DFT results

* InLiO in P4/mmm: LDA cell volume per atom 13 Å³ per atom
* 3R-MoSe2 in R3m, -1.5% biaxial strain in the (0001) plane: LDA cell volume per atom 19 Å³ per atom